Calculated properties

## IrNi₇Ge₂Si₆ [#6]
PBE results
DOS near EF (about ±0.4 eV): 0.300 states/eV per atom

## SrCoOS [#47], under 2 GPa pressure
PBE results
average volume per atom: 17.9 Å3/atom